Computed values

| compound | case | functional | remark | result |
|---|---|---|---|---|
| BPSG (Si28B6P4O75 model, Si:B:P = 14:3:2) | reaction P-O + H2O → P-OH + H-O of one molecule with one P-O bond, one typical site, d(P–O) = 1.56 Å, ∠P–O–Si = 151°, attacked P coordination 4 O, leaving O coordination 1 P + 1 Si | rev-vdW-DF2 on r²SCAN+rVV10 geometries | barely checked against measurements; the glass is a bond-switching model; other bonds change too; probably about 0.2 eV too low, to judge by coupled cluster on molecules; the highest of 2 saddles; the H passes by way of another atom; includes the molecule's move from another atom, where it may react more easily; a higher saddle may lie on the way | activation barrier (from the molecule's lowest state beside the bond) 2.15 eV |
| anatase titania | N-on-O substitution, charge +2, spin 1/2, about Cs symmetry, nucleus: N with 1 O at 1.37 Å and 3 Ti at 1.97 to 2.69 Å, part of the defect and with the most spin | r²SCAN on HSE06 geometries | this charge is never the stable one; the sign means little, as η is near 1 | quadrupole coupling eQVzz/h of ¹⁴N -4.86 MHz |
| CH3NCH2 adsorbate on the Al/Ni-terminated NiAl(110) facet | - | r²SCAN+rVV10//rev-vdW-DF2 | the same calculation in rev-vdW-DF2 missed its lab check on binding energies | harmonic free energy of adsorption at 10 Pa (200 °C) 0.06 eV; harmonic free energy of adsorption at 10 Pa (300 °C) 0.34 eV; harmonic free energy of adsorption at 10 Pa (400 °C) 0.61 eV |
| bare AlN(10-10) surface | O atom (in ClMoO2; bonded to Mo) of reacted MoO2Cl2 (split into ClMoO2 (on Al and N) and Cl (on Al)), coverage = 1.08/nm2 | HSE06 ΔSCF on r²SCAN+rVV10 geometries | its lab check passed, but had no case like this; other products may be lower | core-level O 1s binding energy (from the vacuum level of the adsorbate-free surface, calibrated to one measured line) 535.26 eV |